Computed values

With r²SCAN+rVV10, we obtain for trigonal EuTc2O8 (space group P-3m1) a Js of 0.47 T and a spin polarisation at the Fermi level of 96 %. With DFT (r2SCAN), we obtain for the tetragonal Sc4Mg3Ni (101) surface (space group P4/mmm) (top layer Mg, then Ni) a work function of 3.7 eV. Calculations on the Vac(O)[0] defect in vanadium dioxide(M2) (space group C2/m) (site 4i at 0.1 0 0.8, O-rich) with r²SCAN+U yield a defect formation energy of 3.2 eV. Calculations on the Sc(Si)–B(Si) pair in 4H-silicon carbide (space group P6_3mc) with hybrid DFT (HSE06) yield a net spin magnetic moment ms at defect charge 0 of 0 μB, a net spin magnetic moment ms at defect charge -1 of 1 μB and a net spin magnetic moment ms at defect charge -2 of 0 μB. Calculations on C on As's site in Ga4As3P (space group P-43m) with r²SCAN with HSE06 band edges yield a transition level ε(0/−) measured from the VBM of 0.04 eV and a transition level ε(0/−) measured down from the CBM of 1.63 eV. With r²SCAN+rVV10 with HSE06 band edges, we obtain for Mg on Zn's site in MgZnSe2 (space group Pmc21) (in the growth that favours it most) an E_form (EF at midgap) of -0.02 eV. Calculations on the monoclinic CuMn3(PO4)4 (001) surface (space group Pm) (top layer O, then P and O) with DFT (r2SCAN) (remark: The work function lies outside the usual range, so it may be wrong) yield an average surface energy of the two slab faces of 1.22 J/m² and a mean tensile surface stress τ (in-plane average) of 1.2 N/m. Calculations on the rhombohedral gadolinium aluminate (10-14) surface (space group R-3c) (top layer O, then GdAlO, from the bulk band edges) with hybrid DFT (HSE06) yield an E_vac − E_VBM of 7.9 eV.